DFT results

1. (110) tetragonal AlCoTa<sub>4</sub> surface (space group P4/mcc), 8.8 Å film: PBEsol density of electronic states g(E) within roughly 0.2 eV on either side of the Fermi level 1.280 states/eV per atom
2. orthorhombic AlAu<sub>3</sub>Y<sub>4</sub> (space group Pmm2), Au-site Cd (site 1 of 3), 1 in 12: HSE06 (remark: doubtful: it includes the strain energy of another functional's geometry) substitution energy E<sub>sub</sub> 1.1 eV